Simulation summary

| formula | space group | theory | result |
|---|---|---|---|
| Ge₃PbSi₂ | #119 | PBEsol | unit-cell edge length a 4.074 Å; c 17.59 Å; ρ 5.474 g/cm3; mean distance to the closest neighbouring atom 2.473 Å; average nearest-neighbor distance around Pb (CN = 4) 2.659 Å |
| CSi | #6 | PBE | average nearest-neighbor distance around C (CN = 4) 1.851 Å |